Simulation summary

- (3 NH2 + 1 NH3) per 4 top Al atoms on AlN(0001), (cyclopentadienyl)trimethoxohafnium adsorbed, 1.00 nm² periodic slab model: r2SCAN+rVV10 (remark: the polar slab has an unscreened field) shortest adsorbate–surface Hf–H distance (Hf of the adsorbate, H of the surface) 3.31 Å, net Bader charge of the adsorbed molecule -0.01 e
- methylated amorphous SiO2 with 2.8 Si-CH3/nm² and 1.4 OH/nm² (model of SiOCH), tetrakis(dimethylamido)hafnium adsorbed on a full inhibitor layer of butylphosphonic acid (bound by BuPO3H2 + OH* → PC4H10O3* + H2O; 0.7 per nm²), 1.45 nm² periodic slab model: r2SCAN+rVV10 (remark: one patch of a glass that a learned potential made; the slab may have a lower form) shortest adsorbate–surface Hf–H distance (Hf of the adsorbate, H of the surface) 3.40 Å, height of the precursor Hf atom above the topmost heavy atom of the undisturbed layer 1.4 Å, net Bader charge of the adsorbed molecule 0.02 e